Simulation summary

Formula  System  Functional  Remark  (+1/-1) transition level below the conduction band minimum (most stable site for each charge state, hydride only for charge -1) [eV]  +1/-1 transition level depth below the conduction band edge, from the global-minimum site of each charge state [eV]
interstitial H in amorphous InGaZnO4 of low density (4.75 g/cm³)  168-atom sample no. 5  HSE06 (relaxed in HSE06)  a learned potential made the glass; not checked against measurements; the RPA puts such levels lower in energy  -0.40  -0.27